{"formula": "Zr6C2N3O", "sg": "C2/m", "xc": "BEEF-vdW", "N(E) within ~0.4 eV of E_F [states/eV per atom]": 0.278}
{"formula": "MnCo4In", "sg": "F-43m", "case": "neutral In vacancy, 24-atom cell", "xc": "DFT-PBEsol", "N(E) within ~0.4 eV of E_F [states/eV per atom]": 1.149, "spin polarization around the Fermi energy [%]": -52.21, "largest local spin magnetic moment μ_spin [Bohr magnetons]": 3.410}
{"formula": "Ba4SrIn6", "sg": "P-6m2", "case": "v_In^0 (5-fold site), 33-atom cell", "xc": "DFT-PBEsol", "N(E) within ~0.4 eV of E_F [states/eV per atom]": 0.661}
{"formula": "CrB-type yttrium monosilicide", "case": "Pt_Y, 6.25% Pt", "xc": "v2-sregTM", "N(E) within ~0.4 eV of E_F [states/eV per atom]": 0.525}
{"formula": "Ba2Cu2PAs", "sg": "Amm2", "xc": "DFT-PBEsol", "N(E) within ~0.4 eV of E_F [states/eV per atom]": 0.226}
{"formula": "Hf4GaGeC2", "sg": "P-6m2", "case": "Cl_C, 1 in 8", "xc": "r²SCAN+SOC", "N(E) within ~0.4 eV of E_F [states/eV per atom]": 0.340}
{"formula": "HfPd3Ga2", "sg": "P-3m1", "case": "Cd_Pd (next to 7 Ga, 1 Hf and 6 Pd), 1 in 18", "xc": "HSEsol", "N(E) within ~0.4 eV of E_F [states/eV per atom]": 0.358}
{"formula": "Rh2Al5", "sg": "P63/mmc", "case": "Pd_Al (next to 8 Al and 4 Rh), 1 in 20", "xc": "HSEsol", "N(E) within ~0.4 eV of E_F [states/eV per atom]": 0.252}
{"formula": "Ag3TeS3", "sg": "P21/m", "xc": "rev-vdW-DF2", "N(E) within ~0.4 eV of E_F [states/eV per atom]": 0.241}
{"formula": "L12 CrNi3", "case": "Ni_Cr^0, 32-atom cell", "xc": "DFT-r2SCAN", "N(E) within ~0.4 eV of E_F [states/eV per atom]": 1.245, "spin polarization around the Fermi energy [%]": 14.08, "net spin magnetization integrated over the cell [Bohr magnetons]": 25.82, "largest local spin magnetic moment μ_spin [Bohr magnetons]": 2.614}
{"formula": "Sr2AgZn", "sg": "P4/mmm", "case": "Ag_i^0, 32-atom cell", "xc": "r²SCAN+SOC", "N(E) within ~0.4 eV of E_F [states/eV per atom]": 0.677}
{"formula": "Ti2Ru4PtAl3", "sg": "Cm", "case": "Ga substituting for Al (next to 3 Al, 8 Ru and 3 Ti), 1 in 9", "xc": "r²SCAN+SOC", "N(E) within ~0.4 eV of E_F [states/eV per atom]": 0.338}
{"formula": "MoPtNi2", "sg": "I4/mmm", "xc": "DFT-PBEsol", "N(E) within ~0.4 eV of E_F [states/eV per atom]": 0.852}
{"formula": "Ti5Ru6Sb", "sg": "Immm", "xc": "r²SCAN+SOC", "N(E) within ~0.4 eV of E_F [states/eV per atom]": 0.573}
{"formula": "Ba2CuO3", "sg": "Immm", "case": "Nb_Cu, 1 in 5", "xc": "rev-vdW-DF2", "N(E) within ~0.4 eV of E_F [states/eV per atom]": 0.165}
{"formula": "Ta2Co", "sg": "I4/mcm", "case": "Hf_Ta, 1 in 16", "xc": "DFT-r2SCAN", "N(E) within ~0.4 eV of E_F [states/eV per atom]": 0.887}
{"formula": "Nb5PdSe8", "sg": "Pm", "case": "middle pair", "xc": "DFT-r2SCAN", "N(E) within ~0.4 eV of E_F [states/eV per atom]": 0.415, "pair interaction energy (negative = attractive) [eV]": 0.342}
{"formula": "BaGaSbF", "sg": "P4/nmm", "case": "v_F^0, 32-atom cell", "xc": "DFT-PBEsol", "N(E) within ~0.4 eV of E_F [states/eV per atom]": 0.251}
{"formula": "Ru2B3", "sg": "P63/mmc", "case": "Cr_Ru, 1 in 16", "xc": "DFT (LDA)", "N(E) within ~0.4 eV of E_F [states/eV per atom]": 0.230}
{"formula": "Pd5InSe", "sg": "P4/mmm", "case": "Sn_In, 1 in 4", "xc": "DFT-HSE06", "N(E) within ~0.4 eV of E_F [states/eV per atom]": 0.360}
{"formula": "Sc3GeN2", "sg": "P63/mmc", "case": "neutral Sc vacancy (6-fold site), 36-atom cell", "xc": "MS-B86bl", "N(E) within ~0.4 eV of E_F [states/eV per atom]": 0.171}
{"formula": "CaZnSn", "sg": "Cmc21", "xc": "DFT-r2SCAN", "N(E) within ~0.4 eV of E_F [states/eV per atom]": 0.106}
{"formula": "Sc3Fe8Ga", "sg": "Cm", "case": "Pt_Fe (site 1 of 4), 1 in 24", "xc": "DFT-r2SCAN", "N(E) within ~0.4 eV of E_F [states/eV per atom]": 0.669, "spin polarization around the Fermi energy [%]": -33.93, "net spin magnetization integrated over the cell [Bohr magnetons]": 46.52, "largest local spin magnetic moment μ_spin [Bohr magnetons]": 2.589}
{"formula": "ZrCu7Al5", "sg": "Cm", "case": "Zn_Al (next to 5 Al, 8 Cu and 1 Zr), 1 in 10", "xc": "HSE03", "N(E) within ~0.4 eV of E_F [states/eV per atom]": 0.262}